Calculated properties

Crystal  Space group  Method  Result
HfPd3  Pm-3m  optB86b-vdW  electronic DOS in a window of about ±0.2 eV centered on the Fermi energy 0.302 states/eV per atom; average v$_F$ 2.690 10⁵ m/s
ordered Ba$_{0.5}$Sr$_{0.5}$Zn$_2$  Imm2  r2SCAN  electronic DOS in a window of about ±0.2 eV centered on the Fermi energy 0.560 states/eV per atom; polarization-averaged intraband plasma energy 3.182 eV; ρ$_{0λ}$ averaged over transport directions 26.06 10⁻¹⁶ Ω m²